Formula & Case & Theory & Remark & Result \\
\hline
hydroxylated monoclinic HfO2(-111), with 2.3 terminal OH and 2.3 bridging OH per nm² & reaction MoCl5 → MoCl4* + Cl*, 1.31 nm² cell, gas at 10 Pa & transition-state theory on r²SCAN+rVV10 & this method missed its lab check on sticking probabilities; a higher saddle may lie on the way; an unconfirmed saddle; from a constrained structure, not a true saddle; includes a rearrangement of the surface; other bonds change too; the product can fall back, so it assumes a further step that takes 1 s; the saddle covers only part of the step; the saddle may be that of another motion & log10 of the site-normalized net reaction rate in s⁻¹ at 150 °C, with competing channels neglected 4.2; log10 of the site-normalized net reaction rate in s⁻¹ at 250 °C, with competing channels neglected 4.1; log10 of the site-normalized net reaction rate in s⁻¹ at 350 °C, with competing channels neglected 3.8; log10 of the site-normalized net reaction rate in s⁻¹ at 450 °C, with competing channels neglected 3.3 \\
bare Ru(0001) & reaction [C7H8N]* + Ru(tmm)(CO)3 → [C7H8N]Ru(tmm)(CO)2* + CO (Ru(tmm)(CO)3 = tricarbonyl(trimethylenemethane)ruthenium) at a full inhibitor layer of p-toluidine (bound by toluidine → C7H8N* + ½ H2; 1.9 per nm²), 1.57 nm² cell, gas at 10 Pa & transition-state theory on optB88-vdW//r²SCAN+rVV10 & not checked against measurements; an unconfirmed saddle; with estimated vibrations & log10 of the site-normalized net reaction rate in s⁻¹ at 150 °C, with competing channels neglected -11.1; log10 of the site-normalized net reaction rate in s⁻¹ at 250 °C, with competing channels neglected -9.2; log10 of the site-normalized net reaction rate in s⁻¹ at 350 °C, with competing channels neglected -7.9 \\
clean (100) surface of TiN & reaction C2F3O2* → CF3* + CO2 at a full inhibitor layer of CF3COOH (bound by CF3COOH → C2O2F3* + ½ H2; 5.6 per nm²), supercell area of 1.78 nm² & transition-state theory on rev-vdW-DF2//r²SCAN+rVV10 & r2SCAN+rVV10 missed its lab check on layers' densities and losses; a higher saddle may lie on the way; faster ways of decomposing weren't searched; the loss may only thin the layer; with estimated vibrations & log10 of the site-normalized net reaction rate in s⁻¹ at 150 °C, with competing channels neglected -21.6; log10 of the site-normalized net reaction rate in s⁻¹ at 250 °C, with competing channels neglected -15.0; log10 of the site-normalized net reaction rate in s⁻¹ at 350 °C, with competing channels neglected -10.4; log10 of the site-normalized net reaction rate in s⁻¹ at 450 °C, with competing channels neglected -7.2 \\
a-SiO$_2$ with a surface OH coverage of 4.1 per nm² & reaction [C6H5O3P]H* + Ru(EtCp)2 → [C6H5O3P]Ru(EtCp)* + EtCpH (Ru(EtCp)2 = bis(ethylcyclopentadienyl)ruthenium) at a full inhibitor layer of phenylphosphonic acid (bound by PhPO3H2 + OH* → PC6H6O3* + H2O; 3.4 per nm²), 1.45 nm² periodic slab, gas held at 10 Pa & transition-state theory on HSE06-D3(BJ)//r²SCAN+rVV10 & not checked against measurements; from a constrained structure, not a true saddle; one patch of a glass that a learned potential made; the slab has a lower form; with estimated vibrations & log10 of the site-normalized net reaction rate in s⁻¹ at 150 °C, with competing channels neglected -26.0; log10 of the site-normalized net reaction rate in s⁻¹ at 250 °C, with competing channels neglected -21.7; log10 of the site-normalized net reaction rate in s⁻¹ at 350 °C, with competing channels neglected -18.7 \\
amorphous Al2O3 with 7.2 OH per nm², carrying the product of O-H* + Mo(PhEt)2 → O-Mo(PhEt)(PhEt·H)* & reaction Mo(PhEt)(PhEt·H)* + H2 → Mo(PhEt·H)(H2)* + PhEt, 2.22 nm² cell, gas at 10 Pa & transition-state theory on rev-vdW-DF2//r²SCAN+rVV10 & not checked against measurements; a lower path may exist; one patch of a glass that a learned potential made; the adsorbed product is no minimum; the slab has a lower form; with estimated vibrations & log10 of the site-normalized net reaction rate in s⁻¹ at 150 °C, with competing channels neglected -16.2; log10 of the site-normalized net reaction rate in s⁻¹ at 250 °C, with competing channels neglected -11.5; log10 of the site-normalized net reaction rate in s⁻¹ at 350 °C, with competing channels neglected -8.3; log10 of the site-normalized net reaction rate in s⁻¹ at 450 °C, with competing channels neglected -6.0 \\
bare copper(111) & reaction [C4H9S]* + Ru(dmpd)2 → dmpd* + [C4H9S]Ru(dmpd) (Ru(dmpd)2 = bis(2,4-dimethylpentadienyl)ruthenium) at a full inhibitor layer of butanethiol (bound by BuSH → C4H9S* + ½ H2; 6.1 per nm²), less one molecule per cell,, 1.48 nm² periodic slab, gas held at 10 Pa & transition-state theory on rev-vdW-DF2//r²SCAN+rVV10 & not checked against measurements; an inhibitor lifts off the surface, over an unknown barrier; from a constrained structure, not a true saddle; the final products' energy is unknown; with estimated vibrations & log10 of the site-normalized net reaction rate in s⁻¹ at 150 °C, with competing channels neglected -52.2; log10 of the site-normalized net reaction rate in s⁻¹ at 250 °C, with competing channels neglected -42.4; log10 of the site-normalized net reaction rate in s⁻¹ at 350 °C, with competing channels neglected -35.7 \\
disordered RuO2 layer on Ru(0001), with 3.8 OH per nm² (a model of ruthenium's native oxide), carrying the product of O-H* + MoF6 → O-MoF5* + HF & reaction MoF5* + H2 → MoHF4* + HF, 1.57 nm² periodic slab, gas held at 10 Pa & transition-state theory on optB88-vdW//r²SCAN+rVV10 & not checked against measurements; its electronic state is in doubt; one patch of a glass that a learned potential made; the precursor's own reaction is doubtful; the product isn't quite the equation's & log10 of the site-normalized net reaction rate in s⁻¹ at 150 °C, with competing channels neglected -12.3; log10 of the site-normalized net reaction rate in s⁻¹ at 250 °C, with competing channels neglected -9.4; log10 of the site-normalized net reaction rate in s⁻¹ at 350 °C, with competing channels neglected -7.5; log10 of the site-normalized net reaction rate in s⁻¹ at 450 °C, with competing channels neglected -6.1 \\
bare W(110) & reaction Si2Cl6 → Si(SiCl3)Cl2* + Cl* at a full inhibitor layer of aniline (bound by aniline → C6H6N* + ½ H2; 2.7 per nm²), less one molecule per cell,, 1.48 nm² cell, gas at 10 Pa & transition-state theory on optB88-vdW//r²SCAN+rVV10 & not checked against measurements; other bonds change too; with estimated vibrations & log10 of the site-normalized net reaction rate in s⁻¹ at 250 °C, with competing channels neglected 4.1; log10 of the site-normalized net reaction rate in s⁻¹ at 400 °C, with competing channels neglected 4.1; log10 of the site-normalized net reaction rate in s⁻¹ at 550 °C, with competing channels neglected 3.3 \\
wurtzite CoO(0001) with 5.7 bridging OH per nm² (a model of cobalt's native oxide) & reaction O-[C6H11]* + MoCl5 → O-MoCl4* + [C6H11]Cl* at a full inhibitor layer of 3-hexyne (bound by hexyne + H* → C6H11*; 2.8 per nm²), less one molecule per cell,, 1.40 nm² cell, gas at 10 Pa & transition-state theory on r²SCAN+rVV10 & not checked against measurements; an unconfirmed saddle; its electronic state is in doubt; other bonds change too; with estimated vibrations & log10 of the site-normalized net reaction rate in s⁻¹ at 250 °C, with competing channels neglected -13.2; log10 of the site-normalized net reaction rate in s⁻¹ at 400 °C, with competing channels neglected -7.3; log10 of the site-normalized net reaction rate in s⁻¹ at 550 °C, with competing channels neglected -3.6 \\
amorphous MoO$_3$ surface bearing 4.1 OH groups per square nanometer, a model of the native oxide on Mo metal & reaction Hf(NMe2)4 → Hf(NMe2)3* + NMe2* (Hf(NMe2)4 = tetrakis(dimethylamido)hafnium) at a full inhibitor layer of pyridine (bound by pyridine → C5H4N* + H*; 2.0 per nm²), 1.46 nm² periodic slab, gas held at 10 Pa & transition-state theory on r²SCAN+rVV10 & not checked against measurements; a structure isn't fully relaxed; a surface atom is drawn up, over an unknown barrier; from a constrained structure, not a true saddle; its electronic state is in doubt; one patch of a glass that a learned potential made; the product can fall back, so it assumes a further step that takes 1 s; with estimated vibrations & log10 of the site-normalized net reaction rate in s⁻¹ at 150 °C, with competing channels neglected 3.3; log10 of the site-normalized net reaction rate in s⁻¹ at 250 °C, with competing channels neglected -0.4; log10 of the site-normalized net reaction rate in s⁻¹ at 350 °C, with competing channels neglected -2.9 \\
bare Co(0001) & reaction Ru(tmm)(CO)3 → Ru(tmm)(CO)2* + CO* (Ru(tmm)(CO)3 = tricarbonyl(trimethylenemethane)ruthenium) at a full inhibitor layer of 3-hexyne (bound by hexyne → C6H9* + ½ H2; 3.4 per nm²), 1.47 nm² cell, gas at 10 Pa & transition-state theory on rev-vdW-DF2//r²SCAN+rVV10 & not checked against measurements; from a constrained structure, not a true saddle; the top is only an upper limit; the top may be a constrained point on the way into the layer; with estimated vibrations & log10 of the site-normalized net reaction rate in s⁻¹ at 150 °C, with competing channels neglected -25.8; log10 of the site-normalized net reaction rate in s⁻¹ at 250 °C, with competing channels neglected -21.1; log10 of the site-normalized net reaction rate in s⁻¹ at 350 °C, with competing channels neglected -17.9 \\
Si(100)-(2×1) with H-Si-Si-H surface dimers (one H per dimer atom) & reaction Si-H* + Hf(OiPr)4 → Si-OiPr* + HfH(OiPr)3 (Hf(OiPr)4 = tetraisopropoxohafnium), 2.36 nm² periodic slab, gas held at 10 Pa & transition-state theory on HSE06-D3(BJ)//r²SCAN+rVV10 & r2SCAN+rVV10 missed its lab check on sticking probabilities & log10 of the site-normalized net reaction rate in s⁻¹ at 150 °C, with competing channels neglected -5.3; log10 of the site-normalized net reaction rate in s⁻¹ at 250 °C, with competing channels neglected -5.0; log10 of the site-normalized net reaction rate in s⁻¹ at 350 °C, with competing channels neglected -4.8; log10 of the site-normalized net reaction rate in s⁻¹ at 450 °C, with competing channels neglected -4.6 \\
amorphous Si$_3$N$_4$ film surface with NH$_2$ and NH site densities of 4.3 and 4.3 nm⁻², respectively & reaction [C8H17O3P]H* + Hf(NMe2)4 → [C8H17O3P]Hf(NMe2)3* + HNMe2 (Hf(NMe2)4 = tetrakis(dimethylamido)hafnium) at a full inhibitor layer of octylphosphonic acid (bound by OctPO3H2 + NH2* → PC8H18O3* + NH3; 4.3 per nm²), less one molecule per cell,, 1.16 nm² periodic slab, gas held at 10 Pa & transition-state theory on HSE06-D3(BJ)//r²SCAN+rVV10 & not checked against measurements; from a constrained structure, not a true saddle; its edge-sharing tetrahedra may be unusually reactive; one patch of a glass that a learned potential made; the reference layer relaxed to a lower form; the slab has a lower form; with estimated vibrations & log10 of the site-normalized net reaction rate in s⁻¹ at 150 °C, with competing channels neglected -15.4; log10 of the site-normalized net reaction rate in s⁻¹ at 250 °C, with competing channels neglected -13.7; log10 of the site-normalized net reaction rate in s⁻¹ at 350 °C, with competing channels neglected -12.6 \\
bare platinum(111) & reaction C5H7O2* + H2O → Hacac + OH* at a full inhibitor layer of acetylacetone (enol) (bound by Hacac → C5H7O2* + ½ H2; 2.4 per nm²), 1.67 nm² periodic slab, gas held at 10 Pa & transition-state theory on rev-vdW-DF2//r²SCAN+rVV10 & r2SCAN+rVV10 missed its lab check on layers' densities and losses; a higher saddle may lie on the way; other bonds change too; the loss may only thin the layer & log10 of the site-normalized net reaction rate in s⁻¹ at 150 °C, with competing channels neglected -11.4; log10 of the site-normalized net reaction rate in s⁻¹ at 250 °C, with competing channels neglected -9.0; log10 of the site-normalized net reaction rate in s⁻¹ at 350 °C, with competing channels neglected -7.3; log10 of the site-normalized net reaction rate in s⁻¹ at 450 °C, with competing channels neglected -6.1 \\
bare molybdenum(110) & reaction C2H5* → C2H4 + H* at a full inhibitor layer of iodoethane (bound by EtI → C2H5* + I*; 2.6 per nm²), supercell area of 1.54 nm² & transition-state theory on optB88-vdW//r²SCAN+rVV10 & r2SCAN+rVV10 missed its lab check on layers' densities and losses; the loss may only thin the layer & log10 of the site-normalized net reaction rate in s⁻¹ at 150 °C, with competing channels neglected 5.8; log10 of the site-normalized net reaction rate in s⁻¹ at 250 °C, with competing channels neglected 7.9; log10 of the site-normalized net reaction rate in s⁻¹ at 350 °C, with competing channels neglected 9.3; log10 of the site-normalized net reaction rate in s⁻¹ at 450 °C, with competing channels neglected 10.3 \\